DFT results

r2SCAN predicts that W2Nb2Ta in Cmcm, orthorhombic has a plasma energy ħω_p of 6.84 eV, a Fermi velocity vF (rms) of 5.88 ×10⁵ m/s, a product of resistivity and mean free path of 6.91 ×10⁻¹⁶ Ω m², a lowest Drude plasma frequency of 5.92 eV, a highest plasma frequency ωp in any direction of 7.66 eV and a ρ × λ (best axis) of 5.56 ×10⁻¹⁶ Ω m².
r2SCAN gives tetragonal MoNd2O6 in I41/acd, tetragonal a valence-band separation Ev1 − Ev2 of 0.00 eV.
r2SCAN gives Zr2YLa in P4mm, tetragonal a plasma energy ħω_p of 2.97 eV, a Fermi velocity vF (rms) of 3.09 ×10⁵ m/s, a product of resistivity and mean free path of 18.7 ×10⁻¹⁶ Ω m², a lowest Drude plasma frequency of 2.66 eV, a highest plasma frequency ωp in any direction of 3.52 eV and a ρ × λ (best axis) of 14.5 ×10⁻¹⁶ Ω m².
r²SCAN+rVV10 gives CsTeCl6 in R-3m, rhombohedral a nearest-neighbour Te–Cl distance of 2.45 Å and a nearest-neighbour Cs–Cl distance of 3.84 Å.
r²SCAN+rVV10 gives C13H18O2S5 in C2/c, monoclinic an enthalpy of formation of -0.1 eV atom⁻¹.
r²SCAN+rVV10 gives ZnLuFrTe3 in Cmcm, orthorhombic a band center ε_5s − E_VBM of occupied Te states of -10.75 eV, a Te 5p electron count per atom (filled states) of 4.8 and a band center ε_5p − E_VBM of occupied Te states of -2.07 eV.
r2SCAN gives Mg2Zn5Ga4 in Immm (remark: elastically unstable) a ρ of 5.63 g/cc.
r2SCAN gives Ru3V5 in Cmmm, orthorhombic an interband part of Im ε(ω) at a photon energy of 0.5 eV of 85, an interband part of Im ε(ω) at a photon energy of 0.75 eV of 64, an interband part of Im ε(ω) at a photon energy of 1 eV of 52, an interband part of Im ε(ω) at a photon energy of 1.25 eV of 56, an interband part of Im ε(ω) at a photon energy of 1.5 eV of 45 and an interband part of Im ε(ω) at a photon energy of 2 eV of 33.
r2SCAN gives Hf2ON2 in P21/c, monoclinic an oxygen electric field gradient (Vzz) of -1.75 ×10²¹ V/m², an electric field gradient asymmetry η at the oxygen nucleus of 0.15, an unsigned quadrupole coupling constant (QCC) of O of 1.08 MHz and a highest zero-field quadrupole resonance frequency of the O nuclei of 0.324 MHz.
r²SCAN+rVV10 predicts that Bi2PtRhBa in P21/m, monoclinic has an average Ba Bader charge of 1.30 e, an average Rh Bader charge of -0.62 e, an average Pt Bader charge of -1.07 e and an average Bi Bader charge of 0.20 e.
r2SCAN gives LaMg2Cu2Sn2 in R-3m a L* value of 73, a colour parameter a* of -3, a CIE 1976 b* coordinate of -7 and a CIELAB chroma of 8.
r2SCAN gives Pd4La3Si4 in Immm, orthorhombic a bulk modulus B of 109 GPa.
r2SCAN predicts that SnMo3Nb3Ge in R3, rhombohedral has a cell volume per atom of 17 A^3/atom.
r2SCAN predicts that PdAg2Zn3 in P4/mmm has a nearest-neighbour Pd–Zn distance of 2.61 Å and a nearest-neighbour Ag–Zn distance of 2.73 Å.
r2SCAN predicts that Ir5Rh6Fe in Immm, orthorhombic has a N(EF) of 0.99 per eV per atom.
r2SCAN gives PtBi2CaO6 in R3, rhombohedral a CBM effective mass of 0.79 mₑ.
r2SCAN predicts that Sc2CoGe2 in C2/m has a plasma energy ħω_p of 1.83 eV, a Fermi velocity vF (rms) of 1.90 ×10⁵ m/s, a product of resistivity and mean free path of 31.0 ×10⁻¹⁶ Ω m², a lowest Drude plasma frequency of 1.35 eV, a highest plasma frequency ωp in any direction of 2.12 eV and a ρ × λ (best axis) of 22.0 ×10⁻¹⁶ Ω m².
r2SCAN gives CrRh2 in P63/mmc a nearest-neighbour Cr–Rh distance of 2.57 Å.
r²SCAN+rVV10 predicts that KAuI2 in R-3m has an average K Bader charge of 0.83 e, an average Au Bader charge of 0.01 e and an average I Bader charge of -0.42 e.
r2SCAN gives RbBeCmF6 in P21/m, monoclinic a F 2p electron count per atom (filled states) of 5.6 and a band center ε_2p − E_VBM of occupied F states of -3.42 eV.
r2SCAN predicts that Al4Mo2Yb in I4/mmm, tetragonal has a L* value of 75, a colour parameter a* of -2, a CIE 1976 b* coordinate of 5 and a CIELAB chroma of 6.
r2SCAN gives Ni2YGe in Pnma, orthorhombic a nearest-neighbour Ni–Ge distance of 2.38 Å and a nearest-neighbour Y–Ni distance of 2.84 Å.
r2SCAN predicts that Al3Ga4La2 in Cmce, orthorhombic has a theoretical energy gap of 0.0 eV.
r2SCAN predicts that NbFeAs in Pnma has a Nb 4d electron count per atom (filled states) of 4.5, a barycentre of the filled part of the Nb 4d band referenced to the Fermi energy of -3.06 eV, a Fe 3d electron count per atom (filled states) of 6.8, a barycentre of the filled part of the Fe 3d band referenced to the Fermi energy of -3.02 eV, an As 4s electron count per atom (filled states) of 1.4 and a barycentre of the filled part of the As 4s band referenced to the Fermi energy of -13.13 eV.
r2SCAN predicts that Ni3Gd2Si5 in Ibam, orthorhombic has an elastic shear modulus of 84.8 GPa, a Young's modulus E of 212 GPa, a negative ratio of transverse to axial strain of 0.25, a ρ of 6.96 g/cc, a K of 140 GPa and a universal anisotropy index A^U of 0.20.
r²SCAN+rVV10 predicts that Pt2CoTe6 in C2/m, monoclinic has an enthalpy of formation of -0.3 eV atom⁻¹.
r2SCAN gives ZrO5S in Pnma, orthorhombic a ρ of 2.99 g/cc.
r2SCAN gives Pd2CaGeSi in I4mm, tetragonal (remark: metallic, and in good metals electrons carry most of the heat) an electronic thermal conductivity LσT at 300 K (Wiedemann–Franz) of 35 W/m·K, a B/G of 2.66, a longitudinal sound velocity of 4.93 km/s, a transverse sound velocity of 2.47 km/s, a mean sound velocity vm of 2.77 km/s, a Debye temperature (ΘD) of 315 K and a κ_min of 0.80 W/m·K.
HSE06 gives TaP4S5Cl5 in P-1, triclinic a theoretical energy gap of 2.9 eV.
r²SCAN+rVV10 predicts that Nb2MoSe4S2 in R3m has a molybdenum electric field gradient (Vzz) of -9.24 ×10²¹ V/m², an electric field gradient asymmetry η at the molybdenum nucleus of 0.01, an unsigned quadrupole coupling constant (QCC) of Mo of 4.92 MHz and a highest zero-field quadrupole resonance frequency of the Mo nuclei of 1.47 MHz.
r2SCAN predicts that Ni2NpGe2 in I4/mmm, tetragonal (remark: One compound that might be among its lowest competing phases, NpNi5Ge3 (structure by analogy, space group Pnma, with 36 atoms in its primitive cell), went uncalculated, so the energy above the hull may be too low) has an energy above the hull (EAH) of 0.0 meV per atom.
r2SCAN predicts that Rh2Sr2P in C2/c, monoclinic has a bulk modulus B of 64 GPa.